Computed values

Within TM, NaLiAl₂O₄ (sodium lithium aluminum oxide) (#166) ((1,1) superlattice) (remark: doubtful: it includes the strain energy of another functional's geometry) is found to have an enthalpy of formation of -2.74 eV per atom.
intermetallic TaNb₂W₂Mo (#65) was studied in DFT-r2SCAN, where its enthalpy of formation equals -0.06 eV per atom.
Within DFT-PBEsol, intermetallic YSc₂Rh₃Ni₆ (#12) is found to have an enthalpy of formation of -0.40 eV per atom.
PbRu₂O₆ (lead ruthenium oxide) (#162) was studied in GAM, where its enthalpy of formation equals -0.74 eV per atom.
Within vdW-DF2, Hf2TiS6 (R-3) is found to have an enthalpy of formation of -1.67 eV per atom.
intermetallic Cr₂NiPt₅ (#139) was studied in DFT-r2SCAN, where its enthalpy of formation equals -0.31 eV per atom.
Sb2AsS2 (C2/m) was studied in rVV10, where its enthalpy of formation equals -0.27 eV per atom.
CrB-type titanium monoboride was studied in r2SCAN-L, where its enthalpy of formation equals -0.84 eV per atom. When TiB (Pnma) is measured, the formation enthalpy is -160 kJ/mol, or -0.829 eV/atom (298 K).
Within DFT-r2SCAN, intermetallic W₃Ru (#71) is found to have an enthalpy of formation of 0.16 eV per atom.
Al₆Si₅ (aluminum silicide) (#167) was studied in DFT-HSE06, where its enthalpy of formation equals 0.11 eV per atom.
Ba2RuRhPb2 (P-4m2) was studied in AM05+SOC (remark: doubtful: it includes the strain energy of another functional's geometry), where its enthalpy of formation equals -0.19 eV per atom.
Ag₄Se₃ (silver selenide) (#141) was studied in N12, where its enthalpy of formation equals 0.10 eV per atom.
Within SCAN+rVV10, intermetallic CoRh₂Zn (#123) (remark: doubtful: it includes the strain energy of another functional's geometry) is found to have an enthalpy of formation of -0.23 eV per atom.
Within DFT-PBEsol, Sb₃AlNAs₃ (#8) is found to have an enthalpy of formation of 0.14 eV per atom.
Within MACE-MPA-0 (machine-learned potential), SrLaAgGe (F-43m) is found to have an enthalpy of formation of -0.50 eV per atom.
Within DFT-HSE06, Ca₂CdTeO₆ (#225) is found to have an enthalpy of formation of -1.84 eV per atom.